Computed values

Crystal; Symmetry; Case; Theory; Result
hexagonal TiW₃CN₃; #187; -; HSE06 hybrid DFT; theoretical band gap 0.00 eV
orthorhombic MoPt₂; #71; -1.5% uniaxial strain along [100]; HSE06 hybrid DFT; "density of states within about 0.2 eV of the Fermi level 0.478 states/eV per atom; mean Fermi velocity 6.649 10⁵ m/s; energy relative to the unstrained cell 4.528 meV/atom; uniaxial stress, positive in tension -6.883 GPa"
cubic Ba₂LaSbO₆; #225; -; MACE-MPA-0 (machine-learned potential); lowest optical phonon at the zone centre (negative if imaginary) -104.6 cm⁻¹
Ca2SiAl; Cmcm; -; PET-OMAD-S (machine-learned potential); bulk modulus 48 GPa